{"compound": "ThTi2O6", "space_group": "C2/c", "system": "at 600 K", "method": "r2SCAN", "phonon thermal conductivity along the a axis [W/(m K)]": 2.1, "phonon thermal conductivity along b [W/(m K)]": 2.5, "c-axis lattice thermal conductivity [W/(m K)]": 3.2}
{"compound": "rhombohedral Cd1 Cl2", "space_group": "R-3m, rhombohedral", "system": "electrons in the conduction band", "method": "HSE06 with spin–orbit coupling", "Seebeck coefficient α for a doping density of 1e+18/cm³ at 600 K [uV/K]": -456, "Seebeck coefficient α for a doping density of 1e+19/cm³ at 600 K [uV/K]": -262, "Seebeck coefficient α for a doping density of 1e+20/cm³ at 600 K [uV/K]": -99}
{"compound": "post-aragonite BaCO3", "system": "at 300 K", "method": "r2SCAN", "wavenumber below which modes carry 50% of the heat in a polycrystal with 100 nm grains [1/cm]": 65, "wavenumber below which modes carry 90% of the heat in a polycrystal with 100 nm grains [1/cm]": 202}
{"compound": "FeIn2SbO7", "space_group": "Imma", "method": "r2SCAN+U and HSE06", "electronic dielectric constant": 4.58, "lattice contribution to the permittivity ε_latt": 22.1, "refr. index": 2.14, "linear birefringence": 0.015, "below-gap reflectance": 0.132, "electronic polarisability [Å³ per formula unit]": 16.6}